Relaxed structures from a DFT study of interstitial Cr in Ga3AlAs4 (P-43m)

They can include metastable forms and reference structures, such as a clean host or a free molecule. Learned potentials proposed many of the starting structures, and made any amorphous part.

A periodic cell (6 Al, 24 As, 1 Cr and 18 Ga atoms, charge +6, net moment 2 μB), relaxed in DD-RSH-CAM:
49
Lattice="-5.6712 -5.6712 5.6712 -5.6712 5.6712 5.6712 -5.6712 0 -11.3425" pbc="T T T"
As -7.076 1.37 -7.107
Ga -8.508 -2.72 -5.673
Al -5.672 -0.005 -5.656
Ga -8.5 2.705 -5.676
As -9.964 -4.258 -4.239
As -7.066 -1.385 -4.237
As -9.934 1.367 -4.236
Ga -11.255 2.907 -2.942
Ga -11.404 -2.787 -2.751
Ga -5.686 -2.837 -2.845
Ga -8.469 -0.008 -2.819
Ga -2.851 -0.012 -2.841
Ga -5.542 2.761 -2.746
As -9.868 -1.442 -1.423
As -4.272 -1.382 -1.421
As -12.719 1.421 -1.427
As -7.102 1.451 -1.414
As -9.958 4.236 -1.375
Ga -8.441 -2.851 0.033
Cr -14.183 0.014 -0.004
Al -11.199 -0.026 0.015
Al -5.659 0.023 -0.004
Al -0.139 -0.015 -0.018
Ga -8.488 2.823 0.019
As -9.918 -4.235 1.377
As -12.737 -1.451 1.44
As -7.067 -1.378 1.407
As -1.478 -1.442 1.422
As -9.911 1.445 1.449
As -4.234 1.449 1.409
As -7.108 4.301 1.393
Ga -5.778 2.761 2.735
Ga -5.652 -2.836 2.839
Ga -8.485 -0.012 2.824
Ga -2.863 -0.004 2.819
Ga -14.169 -0.02 2.965
As -7.106 -4.229 4.214
As -4.275 -1.381 4.237
As -4.295 4.216 4.243
As -9.898 -1.367 4.281
As -12.728 1.429 4.265
As -7.09 1.438 4.29
Ga -8.51 -2.849 5.643
Ga -8.567 2.822 5.624
Al -11.338 -0.004 5.671
Al -5.674 -0.007 5.652
As -7.053 -1.441 7.054
As -9.949 1.429 7.082
Ga -8.505 -0.026 8.373

A periodic cell (6 Al, 24 As, 1 Cr and 18 Ga atoms, charge -3, net moment 3 μB), relaxed in DD-RSH-CAM with forces of up to 0.14 eV/Å left:
49
Lattice="-5.6712 -5.6712 5.6712 -5.6712 5.6712 5.6712 -5.6712 0 -11.3425" pbc="T T T"
As -7.034 1.403 -7.182
Ga -8.511 -2.851 -5.807
Al -5.611 0.032 -5.763
Al -11.338 0.004 -5.674
Ga -8.479 2.745 -5.722
As -10.101 -4.279 -4.487
As -6.993 -1.336 -4.345
As -9.9 1.379 -4.268
Cr -8.239 -3.259 -3.109
Ga -11.28 -2.821 -2.905
Ga -8.486 -0.067 -2.857
Ga -2.817 -0.009 -2.894
Ga -5.627 2.75 -2.862
Ga -11.304 2.812 -2.856
Ga -14.154 -0.023 -2.825
As -12.705 1.381 -1.465
As -9.947 -1.39 -1.405
As -4.212 -1.356 -1.392
As -7.073 1.375 -1.439
As -9.909 4.225 -1.427
Ga -8.458 -2.81 -0.051
Al -5.662 0.01 0.001
Ga -8.488 2.808 -0.03
Al -12.143 0.734 0.828
As -9.868 -4.274 1.342
As -12.699 -1.579 1.352
As -7.059 -1.405 1.405
As -9.854 1.396 1.414
As -4.229 1.413 1.383
As -7.061 4.212 1.412
Ga -5.65 -2.821 2.824
Ga -14.118 -0.119 2.762
Ga -8.482 -0.024 2.842
Ga -2.806 -0.01 2.78
Ga -5.662 2.786 2.824
Ga -11.214 2.84 2.86
As -7.085 -4.271 4.19
As -9.903 -1.464 4.234
As -4.259 -1.355 4.221
As -4.235 4.196 4.229
As -7.082 1.399 4.267
As -12.551 1.411 4.445
Ga -8.465 -2.853 5.645
Al -5.741 5.57 5.551
Al -11.241 -0.093 5.734
Ga -8.525 2.808 5.665
As -7.076 -1.41 7.06
As -9.902 1.389 7.121
As -7.082 4.207 7.055

A periodic cell (6 Al, 24 As, 1 Cr and 18 Ga atoms, charge -2, net moment 4 μB), relaxed in DD-RSH-CAM with forces of up to 0.17 eV/Å left:
49
Lattice="-5.6712 -5.6712 5.6712 -5.6712 5.6712 5.6712 -5.6712 0 -11.3425" pbc="T T T"
As -7.088 1.417 -7.102
Ga -8.531 -2.824 -5.71
Al -5.615 0.067 -5.724
Ga -8.504 2.823 -5.681
As -9.991 -4.325 -4.319
As -7.04 -1.346 -4.315
As -9.947 1.428 -4.275
Cr -8.493 -2.889 -2.8
Ga -11.374 -2.821 -2.849
Ga -2.824 -0.005 -2.837
Ga -8.513 0.074 -2.84
Ga -11.351 2.829 -2.84
Ga -5.66 2.827 -2.835
As -4.261 -1.391 -1.408
As -9.993 -1.328 -1.364
As -12.771 1.427 -1.416
As -7.07 1.424 -1.403
As -9.936 4.231 -1.409
Ga -8.49 -2.837 0.012
Al -5.661 0.004 0.009
Ga -8.505 2.826 0.002
Al -11.401 0.078 0.061
As -9.911 -4.248 1.417
As -12.746 -1.442 1.404
As -7.078 -1.396 1.412
As -1.433 -1.425 1.414
As -9.916 1.419 1.429
As -4.25 1.415 1.407
As -7.088 4.241 1.429
Ga -5.673 -2.816 2.829
Ga -14.169 -0.061 2.836
Ga -8.5 -0.009 2.845
Ga -2.841 -0.003 2.824
Ga -11.314 2.832 2.845
Ga -5.667 2.829 2.832
As -7.08 -4.255 4.244
As -4.252 4.242 4.244
As -9.907 -1.431 4.257
As -4.281 -1.383 4.251
As -12.668 1.315 4.33
As -7.088 1.42 4.254
Al -5.732 5.594 5.605
Ga -8.493 -2.837 5.67
Al -5.692 0.009 5.663
Ga -8.516 2.847 5.656
Al -11.258 -0.086 5.755
As -7.094 -1.392 7.073
As -9.915 1.426 7.098
Ga -8.513 -0.005 8.509

A periodic cell (6 Al, 24 As, 1 Cr and 18 Ga atoms, charge -4, net moment 4 μB), relaxed in DD-RSH-CAM with forces of up to 0.13 eV/Å left:
49
Lattice="-5.6712 -5.6712 5.6712 -5.6712 5.6712 5.6712 -5.6712 0 -11.3425" pbc="T T T"
As -9.942 -1.397 -7.066
As -7.075 1.405 -7.124
Ga -8.514 2.833 -5.754
Ga -8.512 -2.812 -5.69
Al -5.631 0.059 -5.692
As -9.918 -4.27 -4.251
As -7.054 -1.364 -4.286
As -9.95 1.462 -4.309
As -12.751 4.261 -4.26
As -4.228 1.399 -4.245
Ga -11.427 -2.783 -2.903
Ga -8.567 0.085 -2.854
Ga -5.68 2.805 -2.862
Ga -2.833 -0.023 -2.817
Ga -11.348 2.84 -2.829
Cr -8.402 -2.72 -2.472
As -10.15 -1.243 -1.463
As -4.259 -1.417 -1.389
As -12.788 1.439 -1.422
As -7.077 1.396 -1.422
As -9.939 4.262 -1.404
Ga -8.457 -2.827 0.041
Al -5.688 -0.017 0.01
Ga -8.483 2.836 -0.041
Al -11.425 0.086 0.057
As -12.761 -1.47 1.359
As -9.875 1.411 1.375
As -4.263 1.392 1.4
As -7.103 4.229 1.425
As -7.057 -1.389 1.475
Ga -14.137 -0.096 2.824
Ga -2.844 -0.021 2.825
Ga -11.251 2.808 2.809
Ga -5.682 2.809 2.826
Ga -5.661 -2.829 2.865
Ga -8.516 -0.003 2.86
As -9.936 -1.461 4.241
As -12.559 1.193 4.199
As -7.068 -4.277 4.266
As -7.094 1.41 4.265
Ga -8.524 -2.871 5.634
Al -11.268 -0.102 5.746
Al -5.689 0.005 5.67
Ga -8.5 2.832 5.681
Al -5.668 5.657 5.668
As -7.153 -1.392 7.015
As -9.934 1.423 7.093
Ga -8.513 0.013 8.502
As -9.956 -1.399 9.899

A periodic cell (6 Al, 24 As, 1 Cr and 18 Ga atoms, charge +6, net moment 4 μB), relaxed in DD-RSH-CAM with forces of up to 0.11 eV/Å left:
49
Lattice="-5.6712 -5.6712 5.6712 -5.6712 5.6712 5.6712 -5.6712 0 -11.3425" pbc="T T T"
As -7.084 1.398 -7.105
Ga -8.509 -2.712 -5.666
Al -5.689 0.008 -5.655
Ga -8.508 2.724 -5.667
As -9.967 -4.235 -4.229
As -7.076 -1.379 -4.224
As -9.944 1.389 -4.228
Ga -11.244 2.949 -2.939
Ga -5.674 -2.832 -2.841
Ga -8.483 0.008 -2.818
Ga -2.862 0.006 -2.838
Ga -11.426 -2.74 -2.739
Ga -5.557 2.761 -2.716
As -7.073 -4.23 -1.387
As -9.881 -1.415 -1.416
As -4.294 -1.399 -1.398
As -12.734 1.443 -1.414
As -7.113 1.44 -1.393
As -9.955 4.258 -1.356
Ga -8.479 -2.831 0.013
Cr -14.195 -0.003 0.013
Al -11.209 0.006 0.009
Al -5.679 0.015 0.003
Al -0.138 0.004 0.019
Ga -8.501 2.838 0.013
As -9.937 -4.232 1.404
As -7.093 -1.402 1.438
As -1.495 -1.425 1.439
As -4.267 1.438 1.418
As -7.123 4.304 1.419
As -12.731 -1.426 1.458
As -9.909 1.447 1.462
Ga -5.799 2.763 2.738
Ga -5.678 -2.833 2.841
Ga -8.488 -0.003 2.839
Ga -2.874 0.006 2.837
Ga -14.192 0.016 2.965
As -4.312 4.241 4.242
As -7.135 -4.234 4.253
As -9.923 -1.366 4.291
As -4.293 -1.383 4.255
As -7.106 1.433 4.296
Ga -8.517 -2.829 5.672
Al -11.348 0.011 5.678
Al -5.679 0.01 5.667
Ga -8.546 2.835 5.651
As -7.078 -1.416 7.059
As -9.97 1.441 7.094
Ga -8.501 0.014 8.386

A periodic cell (6 Al, 24 As and 18 Ga atoms), relaxed in HSE06 with forces of up to 0.20 eV/Å left:
48
Lattice="-5.6712 -5.6712 5.6712 -5.6712 5.6712 5.6712 -5.6712 0 -11.3425" pbc="T T T"
Ga -8.494 0.01 -8.512
As -9.909 -1.408 -7.088
As -7.071 1.425 -7.092
Ga -8.488 -2.831 -5.671
Al -11.33 0.006 -5.674
Al -5.653 0.008 -5.677
Ga -8.491 2.831 -5.669
As -9.906 -4.255 -4.26
As -12.743 -1.415 -4.255
As -7.07 -1.406 -4.26
As -9.914 1.417 -4.253
As -12.745 4.257 -4.256
Ga -11.324 -2.831 -2.84
Ga -5.662 -2.829 -2.836
Ga -14.159 0.008 -2.844
Ga -8.494 0.002 -2.835
Ga -2.827 0.01 -2.834
Ga -11.328 2.843 -2.839
As -15.573 -1.415 -1.419
As -9.913 -1.412 -1.411
As -4.245 -1.409 -1.413
As -12.742 1.421 -1.418
As -7.075 1.421 -1.42
As -9.907 4.259 -1.417
Ga -8.492 -2.83 0.004
Al -16.996 0.001 -0.001
Al -11.326 0.01 0.003
Al -5.655 0.012 0.004
Ga -8.489 2.841 0
As -9.918 -4.246 1.42
As -12.742 -1.413 1.412
As -7.075 -1.406 1.418
As -9.909 1.429 1.421
As -4.251 1.429 1.429
As -7.079 4.264 1.423
Ga -11.33 -2.825 2.839
Ga -5.663 -2.827 2.84
Ga -14.159 0.004 2.832
Ga -8.494 0.008 2.84
Ga -5.658 2.869 2.852
As -7.074 -4.251 4.256
As -9.91 -1.409 4.262
As -12.744 1.422 4.259
As -7.071 1.425 4.254
Ga -8.496 -2.837 5.678
Al -11.331 0.006 5.678
Ga -8.494 2.839 5.673
As -9.918 1.427 7.091

A periodic cell (6 Al, 24 As, 1 Cr and 18 Ga atoms, net moment 4 μB), relaxed in DD-RSH-CAM with forces of up to 0.14 eV/Å left:
49
Lattice="-5.6712 -5.6712 5.6712 -5.6712 5.6712 5.6712 -5.6712 0 -11.3425" pbc="T T T"
As -7.099 1.342 -7.11
Ga -8.518 -2.821 -5.698
Al -5.689 -0.06 -5.693
Ga -8.512 2.754 -5.693
As -7.085 -1.461 -4.269
As -9.934 1.344 -4.282
As -4.254 1.341 -4.293
As -9.999 -4.246 -4.226
Ga -8.518 -0.068 -2.861
Ga -2.844 -0.06 -2.861
Ga -11.293 2.865 -2.931
Ga -11.416 -2.806 -2.791
Ga -5.61 2.69 -2.781
As -12.708 1.422 -1.5
As -9.921 -1.461 -1.417
As -4.27 -1.474 -1.447
As -7.11 1.336 -1.42
As -9.936 4.212 -1.421
Ga -8.504 -2.891 -0.006
Cr -14.193 -0.093 -0.037
Al -5.684 -0.071 -0.028
Al -11.309 -0.043 -0.023
Ga -8.516 2.777 -0.024
As -7.089 -1.472 1.398
As -4.259 1.334 1.37
As -9.929 1.371 1.401
As -7.104 4.202 1.376
As -12.678 -1.507 1.475
Ga -5.758 2.683 2.734
Ga -5.69 -2.901 2.812
Ga -8.526 -0.062 2.807
Ga -2.851 -0.064 2.815
Ga -11.349 2.776 2.814
Ga -14.186 -0.046 2.867
As -7.11 -4.305 4.225
As -9.931 -1.468 4.249
As -4.284 -1.46 4.224
As -7.118 1.338 4.244
As -12.756 1.374 4.248
As -4.357 4.145 4.161
Ga -8.521 -2.899 5.648
Al -11.357 -0.053 5.646
Al -5.678 -0.055 5.648
Ga -8.533 2.774 5.633
Al -5.728 5.628 5.648
As -7.104 -1.459 7.045
As -9.957 1.372 7.048
As -7.121 4.211 7.044
Ga -8.53 -0.048 8.43

A periodic cell (6 Al, 24 As, 1 Cr and 18 Ga atoms, charge +1, net moment 5 μB), relaxed in DD-RSH-CAM:
49
Lattice="-5.6712 -5.6712 5.6712 -5.6712 5.6712 5.6712 -5.6712 0 -11.3425" pbc="T T T"
As -7.104 1.396 -7.112
Ga -8.515 -2.841 -5.751
Al -5.624 0.039 -5.744
Ga -8.514 2.823 -5.697
As -9.988 -4.325 -4.331
As -7.025 -1.374 -4.323
As -9.938 1.414 -4.285
As -4.258 1.397 -4.262
Cr -8.509 -2.86 -2.854
Ga -11.411 -2.841 -2.863
Ga -2.83 -0.012 -2.851
Ga -8.507 0.054 -2.852
Ga -11.345 2.823 -2.856
Ga -5.662 2.825 -2.844
As -9.981 -1.374 -1.374
As -4.236 -1.416 -1.413
As -12.758 1.398 -1.442
As -7.07 1.411 -1.421
As -9.928 4.227 -1.428
Al -11.39 0.041 0.041
Al -5.662 -0.011 -0.019
Ga -8.496 2.824 -0.013
Ga -8.495 -2.843 0.052
As -12.753 -1.449 1.394
As -7.065 -1.409 1.404
As -9.902 1.397 1.407
As -4.258 1.399 1.393
As -7.091 4.227 1.418
Ga -5.672 -2.853 2.817
Ga -14.175 -0.074 2.817
Ga -8.494 -0.019 2.834
Ga -2.849 -0.018 2.807
Ga -11.269 2.828 2.831
Ga -5.669 2.804 2.822
As -7.087 -4.266 4.23
As -9.918 -1.433 4.241
As -4.275 -1.416 4.232
As -7.086 1.401 4.248
As -4.253 4.233 4.227
As -12.694 1.348 4.301
Al -5.729 5.597 5.602
Ga -8.51 -2.863 5.65
Al -11.29 -0.071 5.721
Al -5.673 -0.009 5.653
Ga -8.505 2.812 5.662
As -7.097 -1.417 7.044
As -9.918 1.403 7.086
As -7.097 4.231 7.081
Ga -8.507 -0.021 8.489

A periodic cell (6 Al, 24 As, 1 Cr and 18 Ga atoms, charge +1, atomic moments summing to 3.9 μB), relaxed in r2SCAN:
49
Lattice="-5.6712 -5.6712 5.6712 -5.6712 5.6712 5.6712 -5.6712 0 -11.3425" pbc="T T T"
As -7.104 1.4 -7.11
Ga -8.512 -2.846 -5.746
Al -5.627 0.033 -5.739
Ga -8.515 2.823 -5.698
As -9.988 -4.318 -4.327
As -7.035 -1.383 -4.312
As -9.935 1.418 -4.281
As -4.256 1.401 -4.26
Cr -8.513 -2.873 -2.854
Ga -11.411 -2.843 -2.862
Ga -8.508 0.05 -2.854
Ga -2.833 -0.012 -2.852
Ga -11.343 2.823 -2.854
Ga -5.663 2.827 -2.845
As -9.975 -1.38 -1.383
As -4.237 -1.42 -1.418
As -12.76 1.402 -1.444
As -7.076 1.415 -1.427
As -9.921 4.229 -1.433
Al -11.387 0.038 0.04
Al -5.661 -0.007 -0.02
Ga -8.497 2.824 -0.015
Ga -8.5 -2.841 0.051
As -12.759 -1.45 1.398
As -7.066 -1.412 1.405
As -9.899 1.402 1.41
As -4.25 1.402 1.398
As -7.096 4.226 1.42
Ga -5.669 -2.851 2.818
Ga -14.174 -0.066 2.816
Ga -8.489 -0.016 2.831
Ga -2.847 -0.019 2.814
Ga -11.274 2.824 2.832
Ga -5.67 2.804 2.818
As -7.09 -4.263 4.224
As -9.914 -1.432 4.235
As -4.269 -1.421 4.235
As -7.089 1.406 4.244
As -4.252 4.231 4.222
As -12.701 1.357 4.3
Ga -8.51 -2.861 5.646
Al -5.73 5.598 5.603
Al -11.292 -0.068 5.72
Al -5.674 -0.009 5.654
Ga -8.505 2.812 5.66
As -7.102 -1.421 7.049
As -9.914 1.408 7.088
As -7.101 4.228 7.085
Ga -8.507 -0.019 8.489
